Computed values

NiPS (space group Pca21), neutral S-on-P antisite, 24-atom cell, from the pure elements; DFT-PBEsol; formation energy: 0.40 eV
CuRu₄Ta₃ (space group Pmmm), neutral Ru vacancy (next to 2 Cu, 6 Ru and 6 Ta), 32-atom supercell, elemental reference states; r2SCAN+D3(BJ)-ATM (remark: doubtful: it includes the strain energy of another functional's geometry); formation energy: 2.39 eV
Ga₂In₃Sc₃N₈ (space group C2/m), neutral Ga-on-In antisite defect (site 2 of 2), 48-atom supercell, elemental reference states; AM05 (remark: doubtful: it includes the strain energy of another functional's geometry); formation energy: -0.54 eV
MgLa2YO (space group P4/mmm), neutral Mg vacancy, 40-atom cell, from the pure elements; DFT-r2SCAN; formation energy: 2.03 eV
lacunar spinel GaNb₄S₈, neutral Nb vacancy, 26-atom supercell, elemental reference states; DFT (LDA) (remark: doubtful: it includes the strain energy of another functional's geometry); formation energy: 4.10 eV
AlCu₃Ca₂Ge₄ (space group P4̄m2), neutral Ge-on-Cu antisite defect (8-fold site), 30-atom supercell, elemental reference states; DFT-r2SCAN; formation energy: 1.18 eV
Pb₄S₃Se (space group P2/m), neutral Se vacancy, 32-atom supercell, elemental reference states; SCAN+rVV10 (remark: doubtful: it includes the strain energy of another functional's geometry); formation energy: 2.20 eV
Ni₂La₂AsP (space group P6̄m2), neutral Ni vacancy (next to 3 As), 24-atom supercell, elemental reference states; vdW-DF-cx (remark: doubtful: it includes the strain energy of another functional's geometry); formation energy: 0.56 eV
OsCs₂Cl₄Br₂ (space group I4/mmm), neutral Cl-on-Br antisite defect, 36-atom supercell, elemental reference states; DFT-r2SCAN (remark: doubtful: the cells may differ in a second way, such as a distortion that only some of them made, so their differences needn't come from the stated change); formation energy: -0.36 eV
AlCaB₃O₇ (space group Cmme), neutral Ca vacancy, 48-atom supercell, elemental reference states; DFT-r2SCAN; formation energy: 11.30 eV
CdSrCs₂Cl₆ (space group Fm3̄m), neutral Cl vacancy, 30-atom supercell, elemental reference states; mBEEF (remark: doubtful: it includes the strain energy of another functional's geometry); formation energy: 3.88 eV
Al₅NiPt₃ (space group P3m1), neutral Al-on-Ni antisite defect, 36-atom supercell, elemental reference states; PET-OMat-S (machine-learned potential); formation energy: -1.43 eV
ZrLaGe (space group I4/mmm), neutral La vacancy, 30-atom supercell, elemental reference states; DFT-PBEsol; formation energy: 2.92 eV
In₃NAsSb (space group Cm), neutral In vacancy (site 2 of 3), 36-atom supercell, elemental reference states; DFT (LDA) (remark: doubtful: it includes the strain energy of another functional's geometry); formation energy: 2.11 eV
PdGeSe4, neutral Se vacancy (next to 2 Ge and 1 Pd) in a sheet, 36-atom cell, from the pure elements; DFT-r2SCAN; formation energy: 0.68 eV
Nb₂CaO₆ (space group C2/m), neutral O vacancy (site 1 of 3), 36-atom supercell, elemental reference states; DFT (LDA) (remark: doubtful: it includes the strain energy of another functional's geometry); formation energy: 6.75 eV